{"compound": "antiparallel bilayer of CdI2-type ZnCl2 on GaS in AbbA CbA stacking", "system": "stacking listed bottom to top, anions in uppercase, layers strained to a common in-plane lattice constant", "method": "DFT (LDA)", "remark": "not checked against measurements", "energy relative to AbbA BaC stacking [meV per unit cell]": 1.58, "interlayer spacing between the facing atomic planes [Å]": 3.008, "electrostatic potential step (vacuum above minus below) [mV]": 109.3, "interlayer shear mode of rigid layers [cm-1]": 16.7, "interlayer breathing mode of rigid layers [cm-1]": 31.7}